- In<sub>2</sub>Al<sub>9</sub>GeAs<sub>2</sub>Sb<sub>10</sub> (#156), middle pair: PBEsol (remark: doubtful: the cell, or its vacuum, may be too small for this result) pair interaction energy (negative = attractive) 0.072 eV
- WTiMo2Se7S (P1), close pair: PET-MAD-S 1.6 (machine-learned potential) (remark: doubtful: it includes the strain energy of another functional's geometry) pair interaction energy (negative = attractive) 0.017 eV